V2Ga, (110) slab, approx. thickness 11 Å, Ge instead of the outermost Ga
functional: DFT-LDA
remark: doubtful
work function φ: 4.74 eV

Ta2Pd (100) (P4/nmm, No. 129), d_slab = 8.2 Å
functional: HSE
work function φ: 3.90 eV

TaV4Ga3 (100) (Immm, No. 71), d_slab = 8.5 Å
functional: HISS
work function φ: 3.98 eV

Ta3W2Mo3 (010) (Immm, No. 71), d_slab = 9.0 Å
functional: HSE
work function φ: 4.74 eV